Formula  Space group  System  Theory  Remark  Result
1T-SnS₂-monolayer-supported Sb2 cluster  -  unreacted with the surface  r²SCAN+rVV10  this method missed its lab check  energy of the heaped or upright form less the flat-lying form 0.01 eV
gaseous InMe2(SiMe3)  -  name: dimethyl(trimethylsilyl)indium  binary-encounter-Bethe (BEB) theory on G0W0 levels//ωB97X-D3(BJ)  not checked against measurements  electron-impact ionization rate coefficient (Maxwellian electrons, kT = 2 eV) 9.2e-16 m³/s; electron-impact ionization rate coefficient (Maxwellian electrons, kT = 3 eV) 6.5e-15 m³/s; electron-impact ionization rate coefficient (Maxwellian electrons, kT = 5 eV) 3.8e-14 m³/s; electron-impact ionization rate coefficient (Maxwellian electrons, kT = 10 eV) 1.9e-13 m³/s
adsorbate-free Rh(111)  -  band of the C-C stretch of CH bonded to two C and Rh (mixed with the skeletal bend at Rh bonded to two C and 9 Rh; the lower in wavenumber of 2 such; one mode per cell) at the reacting site before the step C5H5* + H* → CpH (earlier: CpH dissociates at a bond to H), cell area 1.0 nm²  PBEsol  -  mean length of the stretching bonds 1.470 Å
vacant O site near the boundary between non-crystalline HfO₂ and non-crystalline SiO₂ (model 2)  -  2.6 Å into the amorphous HfO2 from interface 1, total charge 0, reaction: the O vacancy + H2 → 2 H on its cations  r2SCAN  one path at one site in one model; not checked against measurements  forward barrier 0.62 eV
[Fe(C₄H₂O₄)(H₂O)₄]⁺(aq)  -  octahedral, sextet, ligand bound by 2 carboxyl O; ligand, in any protonation state: maleate  B3LYP-D4/C-PCM with no outer waters  -  bond length from Fe to the ligand's carboxyl O 1.909 Å; shortest bond length from Fe to water 2.100 Å; longest bond length from Fe to water 2.125 Å
single Co adatom on Al(111) with both in-plane lattice constants reduced by 3%  -  -  transition-state theory on PBEsol with r²SCAN+rVV10's prefactor  not checked against measurements; the adatom is metastable, as it's lower once it enters or rearranges the surface; functionals disagree on its spin  rate per path of hopping in the easiest direction (25 °C) 1.3e+09 s⁻¹; rate per path of hopping in the easiest direction (100 °C) 6.4e+09 s⁻¹; rate per path of hopping in the easiest direction (250 °C) 4e+10 s⁻¹; rate per path of hopping in the easiest direction (400 °C) 1.1e+11 s⁻¹
Zr_Si in CoSi(100) (Co/Si-terminated, site depth 4.4 Å)  -  -  rev-vdW-DF2  this method missed its lab check on pure metals; the clean slab may be magnetic  substitution energy (Zr taken from solid Zr, Si returned to solid Si) 1.32 eV
reduced-density amorphous InGaZnO₄ (ρ = 4.75 g cm⁻³)  -  O atom (bonded to 3 In and 1 Ga; 3.82 Å from the defect) at interstitial H (charge +1; as a hydroxyl; nearest metals Ga at 2.4 Å, Zn at 2.6 Å, In at 2.7 Å, Ga at 3.2 Å and Zn at 3.3 Å)  LAK on r²SCAN geometries  such values missed their lab check; a learned potential made the glass; includes a lasting rearrangement of the glass  quadrupole coupling C_Q of ¹⁷O -3.32 MHz
gaseous Ag(Me-amd)  -  name: (N,N'-dimethylacetamidinato)silver  G0W0@ωB97X-D3(BJ)//ωB97X-D3(BJ)  not checked against measurements  binding energy of occupied level 1 (counted from the highest, with levels of like energy grouped) 7.0 eV; binding energy of occupied level 2 (counted from the highest, with levels of like energy grouped) 8.5 eV; binding energy of occupied level 3 (counted from the highest, with levels of like energy grouped) 9.2 eV; binding energy of occupied level 4 (counted from the highest, with levels of like energy grouped) 10.4 eV; binding energy of occupied level 5 (counted from the highest, with levels of like energy grouped) 11.6 eV; binding energy of occupied level 6 (counted from the highest, with levels of like energy grouped) 11.8 eV
bare silicon (001) surface with a 2×1 reconstruction  -  band of the Ge-B stretch of BH2 bonded to two Ge (the lower in wavenumber of 2 such; one mode per cell) at the reacting site after the step BH3(g) → BH2* + H* (at the two atoms of one dimer (bare Ge and bare Ge)), cell area 2.4 nm²  PBEsol  the product may have lower forms  harmonic wavenumber 367 cm-1
reaction of Si(CH₃)(OH)₃ with H₂O to form Si(OH)₄ and CH₄ in the gas phase  -  -  r²SCAN-D4//ωB97X-D3(BJ)  the same calculation in ωB97M-V missed its lab check on activation energies  activation enthalpy at 298 K (from separated reactants, singlet path) 134.9 kJ/mol
(101) surface of low cristobalite (SiO₂) carrying 2.4 Me3SiO and 2.4 OH groups per nm²  -  band of the antisymmetric C-H stretch of CH3 bonded to Si (6 modes per cell) at the reacting site before the step O-H* + HfCl4 → O-HfCl3* + HCl, cell area 1.6 nm²  rev-vdW-DF2  one of several forms of this termination  mean length of the stretching bonds 1.102 Å
indium monophosphide  F4̄3m  S on P's site at the In core of the Lomer edge dislocation, Burgers vector 1/2⟨110⟩, line along ⟨110⟩, glide plane (001), core structure: 5/7 ring, one defect per 16.7 Å of line  r2SCAN  this method missed its lab check in Si; includes the potential of a charged line, which depends on the cell; the crystal between the cell's cores is strongly sheared  binding energy to the dislocation (positive if they attract, Fermi level 0.37 eV above the valence band) 0.85 eV; binding energy to the dislocation (positive if they attract, Fermi level 0.61 eV above the valence band) 0.85 eV
amorphous In-Ga-Zn-O (In:Ga:Zn = 10:1:1)  -  In atom (bonded to 5 O; 3.48 Å from the defect) at interstitial H (charge +1; as a hydroxyl; nearest metals In at 2.6 Å, In at 2.6 Å, Zn at 2.7 Å, In at 2.8 Å and In at 3.3 Å)  r2SCAN  not checked against measurements; a learned potential made the glass; without the cell's charged background, about 0.2 eV higher per unit of positive charge; with the core hole its sign may differ  initial-state In 1s binding-energy shift (relative to its element's mean in the defect-free film) 0.21 eV; initial-state In 1s binding-energy shift (relative to the same atom without the defect) -0.02 eV
hydroxylated (001) face of monoclinic-phase HfO₂ with bridge-bonded OH at an areal density of 7.6 nm⁻²  -  band of the antisymmetric Hf-O stretch of O bonded to three Hf (the 3rd highest in wavenumber of 3 such; one mode per cell) at the reacting site after the step O-H* + O-HfCl3* → (O)2HfCl2* + HCl (earlier: HfCl4 binds at O-H and loses Cl as HCl; one surface proton had also moved), cell area 1.1 nm²  PBEsol  not checked against measurements; the product may have lower forms; less sure, as it couples to atoms that were held  infrared intensity (per cell, field normal to the surface) 0.2 km/mol
reaction AlH2(EtCp)* → AlH(EtCp)* + H* on Al/Ru-terminated RuAl(110)  -  -  r²SCAN+rVV10//rev-vdW-DF2  this method puts whole depositions too far uphill; an adsorbate's ring lies on the surface, and has nearly left its metal; the slab's lower magnetic state isn't used  reaction energy (each species adsorbed separately) 0.05 eV
amorphous GaZnO_x (Ga/Zn = 1/5)  -  O atom (bonded to 4 Zn; 3.38 Å from the defect) at interstitial H (charge +1; as a hydroxyl; nearest metals Zn at 2.4 Å, Zn at 2.4 Å, Zn at 2.5 Å, Zn at 2.6 Å and Zn at 2.8 Å)  r2SCAN  not checked against measurements; a learned potential made the glass; includes a lasting rearrangement of the glass; without the cell's charged background, about 0.2 eV higher per unit of positive charge; with the core hole its sign may differ  initial-state O 1s binding-energy shift (relative to its element's mean in the defect-free film) 0.37 eV; initial-state O 1s binding-energy shift (relative to the same atom without the defect) -0.01 eV
Ge(111):H (1 H per top Ge)  -  etch step Cl2(g) → Cl (on a further Ge) + Cl (on the site's neighbour Ge), with the surface's Ge-Ge and Ge-Ge parted, and Ge-H formed (the first reaction of Cl2 near the Ge-Ge back bond of (*Ge)3GeH), 1.25 nm² surface cell  r²SCAN+rVV10  so low a frequency is only rough  lower bound on the transition state's imaginary frequency 101 cm-1
amorphous In-Ga-Zn-O (In:Ga:Zn = 4:1:1)  -  O atom (neighbours Ga at 1.91 Å (which has 3 O), In at 2.20 Å (6 O), In at 2.22 Å (5 O), In at 2.31 Å (6 O); 2.61 Å from the defect) at an O vacancy with one H 3.5 Å away (charge -1; as H on metal; the missing O was bonded to 2 In and 1 Ga; the metals nearest to the vacant site are In at 1.7 Å, In at 1.8 Å, In at 2.1 Å, In at 3.0 Å and In at 3.6 Å)  LAK ΔSCF on r²SCAN geometries  not checked against measurements; a learned potential made the glass; it may ionize in a larger cell; metals trap two of the electrons, and in HSE06 such forms are almost never as stable as charge +1; without the cell's charged background, about 0.2 eV higher per unit of positive charge  core-level O 1s binding-energy shift (relative to its element's mean in the defect-free film) 0.13 eV
rearranged form of bare C54-TiSi₂(001), after adsorbing 5.1 S per nm²  -  reaction H2S(g) → S(surface) + H2(g), 1.57 nm² surface cell  r²SCAN+rVV10  not checked against measurements; a rebuilt layer, which a real surface needn't reach  mean reaction energy (from zero up to this coverage) -2.00 eV
aluminium nitride  -  complex of carbon incorporated on the nitrogen sublattice and beryllium incorporated on the aluminum sublattice, ground-state configuration in each charge state  DD-r²SCAN  not checked against measurements  lowest principal value of the elastic dipole (positive if it expands the crystal) (charge 0) 0.8 eV; middle principal value of the elastic dipole (positive if it expands the crystal) (charge 0) 1.3 eV; highest principal value of the elastic dipole (positive if it expands the crystal) (charge 0) 2.8 eV
Pca2₁ Hf₀.₂₅Zr₀.₇₅O₂ with 6.25% Gd on cation sites, compensated by vacancies on 1.56% of O sites  -  zero stress, single Zr₂₃Hf₇Gd₂O₆₃ SQS cell, homogeneous polarization switching with polar and spacer layers interchanged  r²SCAN+rVV10  4f levels left out  volume per cation site (at the transition state) 34.18 Å³; theoretical band gap (at the transition state) 4.05 eV
Zn on W's site in free-standing monolayer 2H-WS2  -  -  rev-vdW-DF2  such values missed their lab check  transition level below conduction band (-1/-2) -0.16 eV
nickel monogermanide  Pnma  MnP prototype, b < a < c setting, [001] tensile loading, other stresses relaxed to zero  r2SCAN  -  transverse strain (along [100], at 8.1% tensile strain) -2.5 %; transverse strain (along [100], at 8.5% tensile strain) -2.6 %; transverse strain (along [100], at 8.8% tensile strain) -2.9 %; transverse strain (along [100], at 9.1% tensile strain) -3.4 %; transverse strain (along [100], at 9.4% tensile strain) -8.1 %; transverse strain (along [100], at 10% tensile strain) -8.2 %